compound	system	method	remark	net growth per cycle (GPC) of W at 100 °C [atoms/nm²]	net growth per cycle (GPC) of W at 400 °C [atoms/nm²]
thermal-mode ALD W on W(110) (precursor: WCl₅, co-reactant: (CH₃)₃CNH₂)	doses: 10 Pa for 2 s then 100 Pa for 10 s, with 5 s purges	a mean-field microkinetic model on optB88-vdW//rev-vdW-DF2 (worse than guessing on published processes)	this model missed its lab check; no growth of W; that may be false, as this functional puts deposition too far uphill	0.00	0.00